First-principles data

| formula | space group | case | theory | remark | result |
|---|---|---|---|---|---|
| OZn | - | silver–vacancy defect pair (Ag_Zn–V_Zn), charge -2, spin 1/2, about Cs symmetry, nucleus: Ag with 4 O at 1.97 to 2.39 Å, part of the defect and with the most spin | DD-PBE0 on HSE06 geometries | transition-metal guests' couplings missed their lab check; the orbital term is left out, and may be large | isotropic ¹⁰⁷Ag hyperfine coupling a -149 MHz; axial ¹⁰⁷Ag hyperfine coupling b (A∥ = a + 2b) -31.3 MHz |
| Ge(111), with one H on each top Ge atom | - | etch step (*Ge)SiH2(OH) + HF(g) → *GeH + SiH2F(OH)(g) (HF breaking the last Si-Ge back bond), 1.25 nm² cell | transition-state theory on rev-vdW-DF2//r2SCAN+rVV10 | r2SCAN+rVV10 missed its lab check on barriers | log10 of the rate of crossing the barrier in s⁻¹ (from the gas at 1 Torr, per free site, 25 °C) -14.4; log10 of the rate of crossing the barrier in s⁻¹ (from the gas at 1 Torr, per free site, 250 °C) -7.2; log10 of the rate of crossing the barrier in s⁻¹ (from the gas at 1 Torr, per free site, 600 °C) -3.3; log10 of the rate constant of crossing the barrier in s⁻¹ (from the adsorbed state, 25 °C) -10.7; log10 of the rate constant of crossing the barrier in s⁻¹ (from the adsorbed state, 250 °C) -1.0; log10 of the rate constant of crossing the barrier in s⁻¹ (from the adsorbed state, 600 °C) 4.1 |
| amorphous In-Ga-Zn-O (In:Ga:Zn = 10:1:1) | - | Zn atom (neighbours O at 1.91, 2.02 and 2.03 Å; H at 1.54 Å; nearest metal Ga at 3.04 Å; 1.54 Å from the defect) at an O vacancy with one H 3.3 Å away (charge -1; as H on metal; the missing O was bonded to 2 Ga and 1 Zn; the metals nearest to the vacant site are Ga at 1.6 Å, In at 2.0 Å, Ga at 2.2 Å, Zn at 3.3 Å and In at 3.7 Å) | LAK ΔSCF on r2SCAN geometries | not checked against measurements; a learned potential made the glass; it may ionize in a larger cell; metals trap two of the electrons, and in HSE06 such forms are almost never as stable as charge +1; includes a lasting rearrangement of the glass; without the cell's charged background, about 0.2 eV higher per unit of positive charge | core-level Zn 2p binding-energy shift (relative to its element's mean in the defect-free film) -0.19 eV |
| perovskite (SrHfO3)_8 containing 2 substitutional Sn at Hf positions | - | one SQS realization, zero-stress geometry, s.g. P21/m | r2SCAN+rVV10 | not checked against measurements | calculated band gap 4.44 eV |
| Al3Ti | I4/mmm | freestanding [100]-oriented nanowire, 1.29 nm in diameter,, D0₂₂ phase, 32 atoms per 1D unit cell, Al24Ti8 | PBEsol on rescaled r2SCAN geometries | not checked against measurements | excess energy over the bulk crystal (0 K) 0.649 eV/atom; excess energy per nominal surface area (0 K) 2.15 J/m² |
| OH-terminated anatase TiO2(001) (4.7 terminal OH nm⁻²) | - | Hf atom (bonded to 4 Cl, and to 2 O of the surface) of intact adsorbed HfCl4, surface coverage 0.78 nm⁻² | r2SCAN on r2SCAN+rVV10 geometries | the real surface's full reconstruction is left out | Bader charge of Hf (ground state) 2.50 e; Bader charge of Hf (with the core hole, counting its charge) 2.54 e; adsorbate's gain of Bader electrons with the core hole (which overstates the charge transfer) 0.39 |
| pristine (-111) facet of m-ZrO2 | - | Si atom (bonded to 4 O, and to O of the surface) of intact adsorbed Si(OEt)4, surface coverage 0.75 nm⁻² | r2SCAN+rVV10 | - | shortest bond length Si-O 1.68 Å; longest bond length Si-O 1.74 Å; bond length Si-O (to the surface) 1.74 Å; height above the adsorbate-free surface's top heavy atom 1.3 Å |
| reactant adduct of the vapor-phase abstraction step Hf(CH3O)4 + CH3 → Hf(CH3O)3(HCHO) + CH4 | - | in the doublet electronic state | PW6B95-D3(BJ)//ωB97X-D3(BJ) | not checked against measurements | enthalpy at 298 K relative to the separated reactants -9.8 kJ/mol |